DFT results

Ga2O3 with an amorphous structure, O atom (neighbours Ga at 1.86 Å (which has 4 O), Ga at 1.92 Å (4 O), Ga at 1.99 Å (5 O); 2.9 Å from the defect) at an O vacancy (charge +1; the missing O was bonded to 3 Ga; nearest metals Ga at 1.7 Å, Ga at 2.0 Å, Ga at 2.3 Å, Ga at 3.3 Å and Ga at 3.3 Å) by LAK on r2SCAN geometries (remark: a learned potential made the glass; this form is never the stable one in HSE06) → s-orbital spin population in the atom's PAW sphere 0.007 electrons, α minus β p-electron population in the atom's PAW sphere 0.049 electrons
gallium zinc oxide (amorphous, 1 Ga per 2 Zn), Zn atom (neighbours O at 1.90, 1.93, 2.05 and 2.24 Å; nearest metal Ga at 3.17 Å; 2.8 Å from the defect) at interstitial H (charge 0; as H on metal; nearest metals Zn at 1.9 Å, Zn at 1.9 Å, Zn at 2.8 Å, Ga at 2.9 Å and Ga at 3.4 Å) by r²SCAN (remark: a learned potential made the glass; the structure isn't a minimum in HSE06; this form is never the stable one in HSE06) → s-orbital spin population in the atom's PAW sphere -0.001 electrons, α minus β p-electron population in the atom's PAW sphere -0.001 electrons, spin-up minus spin-down d occupation in the atom's PAW sphere 0.000 electrons
non-crystalline InGaZnO4 formed by cooling at 3 kelvin per picosecond, In atom (neighbours O at 2.05, 2.14, 2.15, 2.15 and 2.31 Å; nearest metal Zn at 2.97 Å; 2.11 Å from the defect) with the most spin in its sphere at an O vacancy holding one H (charge 0; as H on metal; the missing O was bonded to 3 In; nearest metals In at 2.1 Å, In at 2.1 Å, In at 2.2 Å, Zn at 2.9 Å and Ga at 3.5 Å) by LAK on r2SCAN geometries (remark: a learned potential made the glass; it may ionize in a larger cell; this form is never the stable one in HSE06) → s-orbital spin population in the atom's PAW sphere 0.037 electrons, α minus β p-electron population in the atom's PAW sphere 0.037 electrons, spin-up minus spin-down d occupation in the atom's PAW sphere 0.011 electrons
gallium zinc oxide (amorphous, 1 Ga per 1 Zn), O atom (neighbours Ga at 1.81 Å (which has 4 O), Ga at 1.85 Å (3 O), Ga at 1.92 Å (5 O); 3.21 Å from the defect) at an O vacancy (charge +1; the missing O was bonded to 2 Ga and 2 Zn; nearest metals Ga at 1.7 Å, Zn at 2.0 Å, Ga at 2.5 Å, Zn at 2.7 Å and Zn at 2.9 Å) by LAK on r2SCAN geometries (remark: a learned potential made the glass; this form is never the stable one in HSE06) → s-orbital spin population in the atom's PAW sphere 0.003 electrons, α minus β p-electron population in the atom's PAW sphere 0.045 electrons
indium gallium oxide (amorphous, 1 In per 2 Ga), In atom (neighbours O at 2.08, 2.09, 2.21, 2.27, 2.27 and 2.41 Å; nearest metal Ga at 3.09 Å; 4.67 Å from the defect) at an O vacancy (charge +1; the missing O was bonded to 1 In and 2 Ga; nearest metals In at 2.1 Å, Ga at 2.3 Å, Ga at 2.4 Å, In at 3.1 Å and Ga at 3.5 Å) by HSE06 on r2SCAN geometries (remark: a learned potential made the glass; this form is never the stable one in HSE06) → s-orbital spin population in the atom's PAW sphere 0.003 electrons, α minus β p-electron population in the atom's PAW sphere 0.001 electrons, spin-up minus spin-down d occupation in the atom's PAW sphere 0.001 electrons
amorphous In-Ga-Zn-O (In:Ga:Zn = 1:1:2), O atom (neighbours Ga at 1.78 Å (which has 3 O), Zn at 1.90 Å (4 O), In at 2.10 Å (5 O); 2.86 Å from the defect) at an O vacancy (charge +1; the missing O was bonded to 1 In and 2 Ga; nearest metals Ga at 1.8 Å, Ga at 1.8 Å, In at 2.3 Å, Zn at 3.1 Å and Ga at 3.4 Å) by HSE06 on r2SCAN geometries (remark: a learned potential made the glass; this form is never the stable one in HSE06) → s-orbital spin population in the atom's PAW sphere 0.003 electrons, α minus β p-electron population in the atom's PAW sphere 0.042 electrons
amorphous In-Ga-Zn-O (In:Ga:Zn = 1:3:2), Ga atom (neighbours O at 1.89, 1.90 and 1.91 Å; nearest metal Zn at 2.99 Å; 1.64 Å from the defect) with the most spin in its sphere at an O vacancy (charge +1; the missing O was bonded to 1 In, 1 Ga and 2 Zn; nearest metals Ga at 1.6 Å, Zn at 1.9 Å, Zn at 2.3 Å, In at 2.7 Å and Ga at 3.5 Å) by r²SCAN (remark: a learned potential made the glass; this form is never the stable one in HSE06) → s-orbital spin population in the atom's PAW sphere 0.141 electrons, α minus β p-electron population in the atom's PAW sphere 0.121 electrons, spin-up minus spin-down d occupation in the atom's PAW sphere 0.004 electrons
amorphous In-Ga-Zn oxide (In:Ga:Zn = 3:1:2), In atom (neighbours O at 2.05, 2.08, 2.20 and 2.29 Å; nearest metal In at 3.23 Å; 1.92 Å from the defect) with the most spin in its sphere at an O vacancy (charge +1; the missing O was bonded to 2 In and 1 Ga; nearest metals In at 1.9 Å, In at 2.1 Å, Ga at 2.3 Å, In at 3.3 Å and In at 3.7 Å) by HSE06 on r2SCAN geometries (remark: a learned potential made the glass; it may ionize in a larger cell; this form is never the stable one in HSE06) → s-orbital spin population in the atom's PAW sphere 0.064 electrons, α minus β p-electron population in the atom's PAW sphere 0.056 electrons, spin-up minus spin-down d occupation in the atom's PAW sphere 0.015 electrons
amorphous In-Ga-Zn-O (In:Ga:Zn = 5:1:3), O atom (neighbours Ga at 1.80 Å (which has 4 O), In at 2.16 Å (5 O), In at 2.18 Å (6 O); 3.27 Å from the defect) at an O vacancy (charge +1; the missing O was bonded to 3 In and 1 Zn; nearest metals Zn at 1.9 Å, In at 2.1 Å, In at 2.2 Å, In at 2.8 Å and Zn at 3.0 Å) by r²SCAN (remark: a learned potential made the glass; it may ionize in a larger cell; this form is never the stable one in HSE06) → s-orbital spin population in the atom's PAW sphere 0.007 electrons, α minus β p-electron population in the atom's PAW sphere 0.035 electrons
amorphous In-Ga-Zn-O (In:Ga:Zn = 1:2:1), In atom (neighbours O at 2.08, 2.10, 2.15, 2.16 and 2.18 Å; nearest metal In at 3.04 Å; 2.23 Å from the defect) at an O vacancy (charge +1; the missing O was bonded to 2 In, 1 Ga and 1 Zn; nearest metals Zn at 2.1 Å, In at 2.2 Å, In at 2.3 Å, Ga at 2.5 Å and In at 3.3 Å) by HSE06 on r2SCAN geometries (remark: a learned potential made the glass; this form is never the stable one in HSE06) → s-orbital spin population in the atom's PAW sphere 0.010 electrons, α minus β p-electron population in the atom's PAW sphere 0.007 electrons, spin-up minus spin-down d occupation in the atom's PAW sphere 0.004 electrons
indium gallium oxide (amorphous, 1 In per 5 Ga), Ga atom (neighbours O at 1.84, 1.84, 1.85 and 1.90 Å; nearest metal Ga at 3.17 Å; 4.08 Å from the defect) at an O vacancy (charge +1; the missing O was bonded to 3 Ga; nearest metals Ga at 1.6 Å, Ga at 1.8 Å, Ga at 2.1 Å, Ga at 3.2 Å and Ga at 3.9 Å) by LAK on r2SCAN geometries (remark: a learned potential made the glass; this form is never the stable one in HSE06) → s-orbital spin population in the atom's PAW sphere 0.004 electrons, α minus β p-electron population in the atom's PAW sphere 0.005 electrons, spin-up minus spin-down d occupation in the atom's PAW sphere 0.001 electrons
amorphous In-Zn oxide (In:Zn = 1:2), Zn atom (neighbours O at 1.91, 1.94 and 1.94 Å; nearest metal In at 2.99 Å; 2.21 Å from the defect) at an O vacancy (charge +1; the missing O was bonded to 2 In and 2 Zn; nearest metals In at 1.7 Å, Zn at 2.2 Å, Zn at 2.5 Å, In at 2.6 Å and Zn at 2.9 Å) by LAK on r2SCAN geometries (remark: a learned potential made the glass; it may ionize in a larger cell; this form is never the stable one in HSE06) → s-orbital spin population in the atom's PAW sphere 0.011 electrons, α minus β p-electron population in the atom's PAW sphere 0.027 electrons, spin-up minus spin-down d occupation in the atom's PAW sphere 0.017 electrons
amorphous In-Ga-Zn oxide (In:Ga:Zn = 3:1:1), Zn atom (neighbours O at 1.91, 1.94, 1.98 and 2.15 Å; H at 1.98 Å; nearest metal Zn at 2.82 Å; 1.98 Å from the defect) at an O vacancy holding two H (charge +1; as two H on metals; the missing O was bonded to 1 In and 3 Zn; nearest metals Zn at 2.0 Å, Zn at 2.1 Å, In at 2.2 Å, Zn at 2.8 Å and Zn at 3.3 Å) by r²SCAN (remark: a learned potential made the glass; the structure isn't a minimum in HSE06; this form is never the stable one in HSE06) → s-orbital spin population in the atom's PAW sphere -0.011 electrons, α minus β p-electron population in the atom's PAW sphere -0.005 electrons, spin-up minus spin-down d occupation in the atom's PAW sphere 0.063 electrons
amorphous In-Ga-Zn-O (In:Ga:Zn = 2:1:2), O atom (neighbours Zn at 1.86 Å (which has 3 O), Ga at 1.94 Å (6 O), In at 2.14 Å (5 O); 3.13 Å from the defect) at an O vacancy (charge +1; the missing O was bonded to 1 In, 1 Ga and 1 Zn; nearest metals Ga at 1.7 Å, Zn at 2.0 Å, In at 2.1 Å, In at 3.3 Å and Zn at 3.4 Å) by LAK on r2SCAN geometries (remark: a learned potential made the glass; the structure isn't a minimum in HSE06; this form is never the stable one in HSE06) → s-orbital spin population in the atom's PAW sphere 0.004 electrons, α minus β p-electron population in the atom's PAW sphere 0.061 electrons
gallium zinc oxide (amorphous, 1 Ga per 5 Zn), Zn atom (neighbours O at 1.83, 1.91 and 1.96 Å; nearest metal Zn at 2.94 Å; 2.34 Å from the defect) at an O vacancy (charge +1; the missing O was bonded to 5 Zn; nearest metals Zn at 2.2 Å, Zn at 2.2 Å, Zn at 2.3 Å, Zn at 2.4 Å and Zn at 2.7 Å) by HSE06 on r2SCAN geometries (remark: a learned potential made the glass; it may ionize in a larger cell; this form is never the stable one in HSE06) → s-orbital spin population in the atom's PAW sphere 0.003 electrons, α minus β p-electron population in the atom's PAW sphere 0.004 electrons, spin-up minus spin-down d occupation in the atom's PAW sphere 0.006 electrons
amorphous In-Ga-Zn oxide (In:Ga:Zn = 2:1:3), In atom (neighbours O at 2.03, 2.15, 2.16, 2.16 and 2.30 Å; nearest metal Ga at 3.08 Å; 6.15 Å from the defect) at an O vacancy (charge +1; the missing O was bonded to 3 In and 1 Zn; nearest metals In at 2.3 Å, In at 2.4 Å, Zn at 2.5 Å, In at 2.8 Å and Ga at 3.0 Å) by HSE06 on r2SCAN geometries (remark: a learned potential made the glass; this form is never the stable one in HSE06) → s-orbital spin population in the atom's PAW sphere 0.001 electrons, α minus β p-electron population in the atom's PAW sphere -0.001 electrons, spin-up minus spin-down d occupation in the atom's PAW sphere 0.001 electrons